Simulation summary

InBPAs [Pmm2] was studied in PET-OMat-S (machine-learned potential), where its energy of formation equals 0.13 eV per atom.
Sc2GaN3 [P3m1, trigonal] was studied in AM05 (remark: doubtful: it includes the strain energy of another functional's geometry), where its energy of formation equals -1.45 eV per atom.
Within revTPSS, ordered SnS0.25Te0.75 [Pm, monoclinic] (remark: doubtful: it includes the strain energy of another functional's geometry) is found to have an energy of formation of -0.34 eV per atom.
Nb2O5 (niobium(V) oxide) [P2_1/m, monoclinic] was studied in PBE+D3(BJ), where its energy of formation equals -2.63 eV per atom. As measured, Nb2O5 (high-temperature form, P2/m) has a formation enthalpy of -454 kcal/mol (298 K).
ordered W0.25Mo0.75Se3 [Pm, monoclinic] was studied in rVV10, where its energy of formation equals -0.07 eV per atom.
Within r2SCAN+rVV10, Mg2Sn3S4Se [Imm2, orthorhombic] (remark: doubtful: it includes the strain energy of another functional's geometry) is found to have an energy of formation of -0.89 eV per atom.
Within GGA-PBE, Li2ZrMoO6 [R3, rhombohedral] is found to have an energy of formation of -2.46 eV per atom.
Within GGA-PBEsol, HfSnSe4 [R-3m, rhombohedral] is found to have an energy of formation of -0.62 eV per atom.
Within GGA-PBE, TaReAl10 [P312, trigonal] (remark: doubtful: it includes the strain energy of another functional's geometry) is found to have an energy of formation of -0.21 eV per atom.
Within GGA-PBE, TiWGe2Si2 [C2, monoclinic] (remark: doubtful: it includes the strain energy of another functional's geometry) is found to have an energy of formation of -0.21 eV per atom.
Within MACE-MPA-0 (machine-learned potential), Sc2YAlO6 [P-6m2, hexagonal] is found to have an energy of formation of -3.34 eV per atom.
Within DFT-LDA, GaAlS3 [R-3, rhombohedral] is found to have an energy of formation of -1.09 eV per atom.